* In-Ga-Zn oxide (amorphous, 3:1:1 metal atomic ratio), O atom (bonded to 3 In and 1 Ga; 4.00 Å from the defect) at interstitial H (charge -1; as a hydroxyl; nearest metals Ga at 2.5 Å, In at 2.6 Å, In at 2.7 Å, Zn at 2.8 Å and In at 2.8 Å): LAK on r2SCAN geometries (remark: such values missed their lab check; a learned potential made the glass; it may ionize in a larger cell; metals trap two of the electrons, and in HSE06 such forms are almost never as stable as charge +1) ¹⁷O quadrupole coupling constant (C_Q) 2.39 MHz
* Si$_2$H$_6$ on F-precovered Ru(0001) (11.8 F/nm²), surface cell area 1.02 nm²: rev-vdW-DF2 (remark: this method missed its lab check on clean surfaces; it may split as it lands) adsorbate binding energy (negative = attractive) -1.57 eV
* diamond cubic silicon (Fd-3m), complex formed by substitutional Au and a Cr interstitial defect ($\mathrm{Au_{Si}}$–$\mathrm{Cr_{i}}$), charge -1, spin 2, about Cs symmetry, nucleus: Si with 3 Si at 2.34 to 2.36 Å, 1 Au at 2.48 Å and 1 Cr at 2.68 Å, 2.68 Å from the atom with the most spin, mean of 2 alike: DD-PBE0 on HSE06 geometries (remark: sensitive to the k-mesh; the isotropic part lacks core polarization) isotropic hyperfine interaction with the ²⁹Si nucleus 26.0 MHz, A$_{dip}$(²⁹Si) (A∥ = A$_{iso}$ + 2A_dip) 3.25 MHz
* In-Ga-Zn oxide (amorphous, 4:2:3 metal atomic ratio), In atom (with a share of the trapped electrons; neighbours O at 2.10, 2.13, 2.16 and 2.24 Å; nearest metal In at 2.83 Å; 2.65 Å from the defect) at interstitial H (charge -1; as a hydroxyl; nearest metals Zn at 2.4 Å, In at 2.7 Å, In at 2.8 Å, In at 2.8 Å and Ga at 3.4 Å): r²SCAN (remark: not checked against measurements; a learned potential made the glass; it may ionize in a larger cell; metals trap two of the electrons, and in HSE06 such forms are almost never as stable as charge +1; includes a lasting rearrangement of the glass; without the cell's charged background, about 0.2 eV higher per unit of positive charge; with the core hole its sign may differ) In 1s binding energy shift without final-state effects, relative to the In average in the defect-free film 0.36 eV, In 1s BE shift (initial state only, same atom, defective minus pristine) 0.56 eV